Calculations on the etch step (*Si)(*SiH)2SiF + HF(g) + H2O(g) → (*SiH)2SiF2 + *SiH + H2O(g) (HF breaking the Si-Si back bond, with H2O as the proton's relay) on Si(110) with a single hydrogen atom chemisorbed on each first-layer silicon atom (lateral cell size: 1.25 nm²) with HSE06-D3(BJ)//r²SCAN+rVV10 (remark: r2SCAN+rVV10 missed its lab check on barriers; a higher saddle may lie on the way; the saddle covers only part of the step) yield an activation energy E_a with respect to the adsorbed reactant state of 1.59 eV, a barrier height relative to the separated reactants of 0.82 eV and an E(TS) − E(adsorbed products) of 1.82 eV.
With r²SCAN, we obtain for Zr on Al's site in alpha-Al2O3 (R-3c) (charge +1, atom: Al with 6 O at 1.81 to 2.01 Å, 2.9 Å from the defect) a ground-state Bader charge of Al of 2.51 e and a change in Al Bader charge relative to the perfect crystal of 0.00 e.
With HSE06-D3(BJ)//r²SCAN+rVV10, we obtain for the reaction O-H* + Hf(NMe2)4 → O-Hf(NMe2)3* + HNMe2 (first ligand exchange) on Si0.5Ge0.5(100), with OH on each dimer's Si and H on its Ge, on alternate sides of the row (1.22 nm² cell) (remark: not checked against measurements; one random arrangement of the alloy) a reaction energy from separated reactants to separated products of -1.65 eV, a reaction energy excluding product desorption (separated reactants to adsorbed products) of -2.51 eV and a product desorption energy of 0.86 eV.
Calculations on the aqueous cleavage of the Si-N bond of SiCl(OH)2-NHSiH3 (a cluster model of nitride with leftover Cl) by HF (microsolvated by 3 extra waters, 1 mol/L etchant, associative route) with DLPNO-CCSD(T)/CBS//B3LYP-D4 plus ωB97M-V/SMD solvation (remark: this method missed its lab check; in ωB97M-V/SMD it lies below a neighboring minimum, so is no barrier from that side) yield a free energy of the hydrogen-transfer transition state TS2 with respect to the isolated reactants at 25 °C of 14.6 kJ mol⁻¹.
Calculations on a Hf atom (bonded to 8 O at 2.05 to 2.49 Å; 5.9 Å into the amorphous HfO2 from the interface) in a stack of bilayer of a-HfO2 on top of a-InGaZn4O7 with r²SCAN ΔSCF on HSE06 geometries (remark: atoms' shifts narrowly missed their lab check; one small model of the interface; the frozen core made Hf's shifts 21% too large in test molecules) yield a ΔE_B(Hf 4f) referenced to the average line position inside the a-HfO2 layer of -0.29 eV.
Calculations on Ti_Hf in TiN(111)/o-Hf0.5Zr0.5O2/TiN(111) (O excess of 5.6 nm⁻²) (6.3×10¹³ defects/cm² in orthorhombic Hf0.5Zr0.5O2, on a site with 7 O neighbors, 7.7 Å from the electrode's surface plane at interface 1) with r²SCAN (remark: one site in one model; not checked against measurements) yield a formation energy at the electrode's Fermi level (against hcp Ti and hcp Hf) of 0.92 eV.
With r²SCAN ΔSCF on r²SCAN+rVV10 geometries, we obtain for a C atom (in C6H14NSi; bonded to H, N and 2 C; one of 2 alike) of reacted SiH3(NiPr2) (split into C6H14NSi (on O and Ru) and 3 × H (on Ru)) on O-precovered Ru(0001) (0.25 ML, hcp sites, 2×2) (at a coverage of 0.99/nm²) (remark: its lab check passed, but had no case like this; other products may be lower; the hole is probably overscreened in this small cell) a C 1s BE (vs. E_F, one-point calibration to experiment) of 285.59 eV.
Calculations on NH(ads) on tetragonal MoSi2(112), Si termination (periodic surface cell of 1.24 square nanometres) with optB88-vdW//rev-vdW-DF2 (remark: not checked against measurements; the surface itself rearranges; at best metastable in rev-vdW-DF2; a forced packing, past saturation) yield an average formation energy per adsorbate at a coverage of 17.7 nm⁻², relative to gas-phase NH3 and H2 of 0.00 eV and an average formation energy per adsorbate at a coverage of 19.4 nm⁻², relative to gas-phase NH3 and H2 of 0.31 eV.
Calculations on the antiphase boundary on (0 1 1) with displacement vector 1/2[1 0 0] in fluorite NiSi2 with r²SCAN yield an interface excess volume per area of 0.10 angstrom, a min. Si-Si interatomic distance, d_min of 2.41 angstrom, a smallest distance between an silicon atom and any nickel atom of 2.31 angstrom and a min. Ni-Ni interatomic distance, d_min of 2.61 angstrom.
With PBEsol on HSE06 geometries, we obtain for Fe on Si's site in 4H-SiC (P63mc) (4H polytype, charge 0, spin 2, on the hexagonal site of Si, about Cs symmetry, nucleus: Si with 4 C at 1.87 to 1.89 Å, 3.1 Å from the atom with the most spin, mean of 4 alike) a N↑ − N↓ in the atom's Voronoi cell of 0.027 electrons.
With PBEsol+SOC + Landauer transport, we obtain for the interface between fcc Cu(111) and CsCl-type OsAl(110) (stack order bottom → top, 12:5 coincidence-lattice match, strained by at most 1.7%, twist angle 5° between consecutive crystals' close-packed rows) (remark: the same calculation in r2SCAN missed its lab check on sharp joins of pure metals; an idealized interface) a resistance–area product (RA) of 1.09 fΩ m², a mean electron reflection probability for incidence from the lower Cu of 53.9 %, a R̄ for electrons incident from the upper OsAl of 57.6 % and a Landauer conductance per unit area of 0.5131 ×10¹⁵ S/m².
With r²SCAN+rVV10, we obtain for CH2 adsorbed on the clean Ir(111) surface (molecular adsorbate, areal density 0.98 nm⁻²) (remark: at best metastable, as a reacted form is lower in r2SCAN+rVV10) a shortest bond from adsorbate C to surface Ir of 2.06 angstrom and a largest change in C-H bond length on adsorption of 0.017 angstrom.
With PBE0-D3(BJ)/SMD//B3LYP-D4, we obtain for HF/HCl-induced Si–O scission in Si(OSiH3)2(OH)-OSiH3 (a cluster mimicking SiO2) in aqueous medium (explicit solvation by 3 extra waters, 1 molar etchant in preassociated form, associative channel) (remark: this method missed its lab check; the change with temperature is unreliable) a lg(k/s⁻¹) per bond from Eyring theory at 80 °C and c(preassociated etchant) = 1 mol/L of 0.5.
With harmonic transition-state theory on optB88-vdW//rev-vdW-DF2, we obtain for dissociation of adsorbed Al(CH3)F into Al(CH3)* and F* on Al-terminated Al3Ta(110) (remark: the same calculation in rev-vdW-DF2 missed its lab check on barriers) a log10 k_fwd (s⁻¹) at 200 °C of 6.3, a log10 k_fwd (s⁻¹) at 300 °C of 7.7, a log10 k_fwd (s⁻¹) at 400 °C of 8.6 and a log10 k_b (s⁻¹ per site, unit coverages) at 300 °C of 13.1.
Calculations on a freestanding (100)-oriented Hf0.5Zr0.5O2 thin film 6 cation layers thick, cut from the ferroelectric orthorhombic Pca2_1 phase ([001] polar axis, layer-by-layer Hf/Zr ordering, in-plane lattice vectors relaxed, as-cut reference areas, adsorbate-free, faces assigned by as-cut polarity) with PBEsol on r²SCAN+rVV10 geometries (remark: not checked against measurements) yield an energy of the parent bulk crystal relative to the bulk monoclinic (P21/c) phase of 55.2 meV per cation.
Calculations on the CH2NH adsorbate on the Al/Sc-terminated Al3Sc(111) facet with RPBE//rev-vdW-DF2 (remark: the same calculation in rev-vdW-DF2 missed its lab check on binding energies) yield an adsorption Gibbs free energy ΔG_ads(T, p) at T = 200 °C and p = 10 Pa, harmonic approximation of 0.00 eV, an adsorption Gibbs free energy ΔG_ads(T, p) at T = 300 °C and p = 10 Pa, harmonic approximation of 0.27 eV and an adsorption Gibbs free energy ΔG_ads(T, p) at T = 400 °C and p = 10 Pa, harmonic approximation of 0.53 eV.
Calculations on the gas-phase dissociative ionization e⁻ + TiCl4(NCMe) → TiCl3(NCMe) + Cl⁺ + 2 e⁻ (NCMe: acetonitrile) with r²SCAN-D4//ωB97X-D3(BJ) (remark: not checked against measurements) yield a 0 K thermochemical threshold energy of 16.49 eV.
With r²SCAN with HSE06 band edges, we obtain for the point defect C_Y in trigonal yttrium oxyfluoride (remark: this method missed its lab check on levels) a ZPL for capture of a valence-band hole (initial charge state -1) of 3.92 eV, a lattice relaxation energy for hole capture by the -1 charge state of 2.52 eV, a ⟨ħω⟩ (h⁺ capture, initial q = -1) of 63 meV, a classical barrier for nonradiative hole capture in charge state -1 of 0.20 eV and a full width at half maximum of the emission band at 300 K for hole capture at charge -1 of 1.02 eV.
Calculations on the band of the symmetric C-H stretch of CH3 bonded to Si (3 modes per cell) at the reacting site after the step N-H* + SiMe3Cl → N-SiMe3* + HCl on (0001)-oriented β-Si3N4 with 6.0 NH2 and 6.0 NH surface species per nm² (slab model with a cell area of 1.5 nm²) with r²SCAN+rVV10 (remark: the product may have lower forms) yield a mean bond length ⟨r⟩ of the stretching bonds of 1.095 angstrom and a bond-parallel Cartesian force constant k_∥ between the two bonded atoms of 29.9 eV/Å².
With r²SCAN+rVV10, we obtain for cation-codoped polar orthorhombic HfO2 containing Ga (12.5% of cation sites) and Ta (12.5% of cation sites) (zero external stress, one special quasi-random Hf24Ga4Ta4O64 cell, domain-wall-free switching with interchange of the spacer and polar layers) a mean anion displacement between the two polarization states, relative to the cations of 0.466 angstrom and a path-averaged effective charge of an anion of -1.93 e.
Calculations on BCl3 adsorbed on fluorinated β-Ga2O3(010), with 2.9 terminal F and 8.7 bridging F per nm² (coverage 0.73 per nm², intact) with r²SCAN+rVV10 (remark: the surface is metastable, as it has a lower form) yield an adsorbate net charge from Bader analysis of 0.26 e and an E_vac(after adsorption) − E_vac(before adsorption) of -0.29 eV.
Calculations on a C atom (in C3H7O; bonded to 3 H and C; C-C 1.54 Å) of reacted iPrOH (split into C3H7O (on Al) and H (on N)) on bare AlN(10-10) (coverage 1.08 per nm²) with r²SCAN on r²SCAN+rVV10 geometries (remark: other products may be lower) yield a ground-state Bader charge of C of -0.08 e, a final-state partial charge on C from Bader analysis, including the charge of the core hole of -1.16 e and an increase in the adsorbate's Bader electron population with the core hole (an overestimate of the charge transfer) of 0.15.
With r²SCAN+rVV10, we obtain for one Ta atom on defect-free freestanding single-layer 1H-MoTe2 (adatom at its adsorption site, supercell with 63 sheet atoms) a HOMO energy relative to the vacuum level on the atom's side of -4.42 eV and an E_LUMO − E_vac (atom side) of -3.81 eV.
Calculations on hexagonal SiC (4H, P6₃mc) with 1.3×10²¹ B atoms/cm³ occupying 2.78% of the Si positions (periodic neutral impurity centers of 3m symmetry, hexagonal site with a first shell of 4 C, pristine r2SCAN lattice vectors, non-SOC calculation) with HSE06 on r²SCAN geometries (remark: this method missed its lab check; another form is close in energy, and other methods may prefer it) yield a rigid-band optical effective mass of the undoped host along the c axis at the same hole density of 0.937 m_0 and a hole optical effective mass perpendicular to c from the rigid bands of the pristine host at equal carrier density of 1.08 m_0.
Calculations on N on O's site next to Sn on Ga's site in InGaZnO4 (P2/m) (Ga and Zn ordered in rows, charge +1, spin 1/2, on the O site with 2 Ga and 2 Zn at a mean 2.03 Å, about C1 symmetry, nucleus: Ga with 4 O at 1.86 to 2.23 Å and 1 N at 1.92 Å, 1.92 Å from the atom with the most spin) with DD-PBE0 on HSE06 geometries yield a ⁶⁹Ga quadrupolar coupling constant C_Q of 17.9 MHz and a N↑ − N↓ in the atom's Voronoi cell of -0.007 electrons.
With transition-state theory on optB88-vdW//r²SCAN+rVV10, we obtain for the reaction Mo(CO)6 → Mo(CO)5* + CO* at a full inhibitor layer of 1,3-dimethylimidazol-2-ylidene (bound by IMe → C5H7N2* + ½ H2; 3.4 per nm²) on bare W(110) (1.48 nm² cell, gas at 10 Pa) (remark: not checked against measurements; from a constrained structure, not a true saddle; other bonds change too; the top may be a constrained point on the way into the layer; with estimated vibrations) a k_B T² d ln k/dT for the reaction from the adsorbed state at 250 °C of 0.18 eV, a log10 of the surface reaction rate constant relative to the adsorbed state, k in s⁻¹, T = 250 °C of 10.3, a log10 k_r (reverse reaction, k_r in s⁻¹) at 250 °C of -5.7 and a log10 of the reaction probability at 250 °C of -0.6.
Calculations on HfI4 adsorbed on clean (001) surface of C54-TiSi2 (1.57 nm² periodic slab model) with r²SCAN+rVV10 (remark: the slab has a lower form) yield a Δμ_z of the cell on adsorption, with z along the outward normal and positive meaning positive end outward of -0.34 e Å, a work function change upon adsorption of 0.36 eV, a ΔE_ZPE of adsorption of 0.04 eV and a harmonic ΔS of adsorption at 250 °C and 1 bar of -210 J/(mol K).
Calculations on polar orthorhombic (Pca21) HfO2 with In on 12.5% of the cation sites and compensating vacancies on 3.12% of the O sites (stress-free, one quasi-random Hf28In4O62 cell, uniform polarization reversal with the polar and spacer layers swapping roles) with DFT-LDA (remark: the same calculation in r2SCAN+rVV10 missed its lab check; real films switch at far lower fields) yield a theoretical intrinsic coercivity from the steepest slope of the polarization-reversal path, forward of 11.7 MV/cm and an intrinsic coercive field from the maximum slope of the switching path, backward of 14.4 MV/cm.
With DD-r²SCAN, we obtain for As on O's site in α-quartz SiO2 (P3221) (in its lowest form at each charge) (remark: the supercell may bias an open shell's anisotropy; not checked against measurements) a lowest principal elastic dipole moment at charge 0 (positive sign: defect expands the lattice) of 3.0 eV, an intermediate eigenvalue of the elastic dipole tensor in charge state 0 (positive for lattice expansion) of 5.2 eV and a largest eigenvalue of the defect force-dipole tensor at charge 0 (positive when the defect expands the lattice) of 14.0 eV.
Calculations on the reaction Si3H8(g) + H* → SiH3* + Si2H6(g) (exchange with a surface group; the molecule's Si atom gives one of its own H atoms to the leaving group, and takes the surface's) at a surface Si atom on fully strained Si0.75Ge0.25(001)-(2×1) on the Si lattice, H-covered, in-plane strain −1.0% (2.36 nm² simulation cell) with HSE06-D3(BJ)//r²SCAN+rVV10 (remark: not checked against measurements; one random arrangement of the alloy) yield an energy barrier measured from the adsorbed state of 2.00 eV, a transition state energy with respect to the isolated reactants of 1.33 eV, a reverse activation barrier measured from the adsorbed final state of 2.03 eV and an overall activation energy, largest rise from any state to a later one, with desorption included of 2.00 eV.
With RPBE//rev-vdW-DF2, we obtain for the reaction acac* → CH3C(CH)O* + CH3CO* on Al-terminated RuAl(100) (acac: acetylacetonate) an E_TS − E_IS, with the adsorbed reactant as initial state of 0.36 eV.
Calculations on As-site-doped InAs (F-43m) with 6.6×10²⁰ Ge atoms per cm³ (3.7% of that sublattice) (non-SOC calculation, ordered array of charge-neutral dopants, undoped r2SCAN+rVV10 cell parameters) with HSE06 on r²SCAN geometries (remark: not checked against measurements) yield an E_VBM − E_F of 0.214 eV and a CBM position above E_F of 0.519 eV.